Calculated properties

compound  symmetry  method  result
SrSnSiO₅  C2/c, No. 15  PBEsol, quasi-harmonic to first order  average linear thermal expansion coefficient at 300 K (PBEsol) 4.8 ppm/°C; DFT-PBEsol average linear TEC in the range 300–1000 K 6.2 ppm/°C; mode-averaged Grüneisen parameter at 300 K calculated with the PBEsol functional 0.70
Li₂LuYO₄  P2₁/m, No. 11  PBEsol, quasi-harmonic to first order  average linear thermal expansion coefficient at 300 K (PBEsol) 10.0 ppm/°C; DFT-PBEsol average linear TEC in the range 300–1000 K 11.8 ppm/°C; mode-averaged Grüneisen parameter at 300 K calculated with the PBEsol functional 1.36; PBEsol thermal pressure coefficient at 300 K 3.73 MPa/K